formula, system, theory, remark, result
2×1 Si(001) surface (clean except at the reaction site), "band of the bend of SiH bonded to three Si (2 modes per cell) at the reacting site after the step SiH2* → SiH* + H* (bridging neighbouring atoms of two dimers in one row (Si and Ge)), simulation cell of 2.4 nm²", PBEsol, not checked against measurements; the product may have lower forms, IR intensity per cell with the field normal to the surface 0.0 km/mol
"hydroxylated MgO(111), with 13.1 bridging OH per nm²", "band of the Mg-O stretch of OH bonded to three Mg (2 modes per cell) at the reacting site after the step O-H* + MoO2Cl2 → O-MoO2Cl* + HCl, simulation cell of 0.9 nm²", PBEsol, "not checked against measurements; the product may have lower forms; less sure, as it couples to atoms that were held; rough, from few k-points", total in-plane IR intensity per cell (both components added) 71 km/mol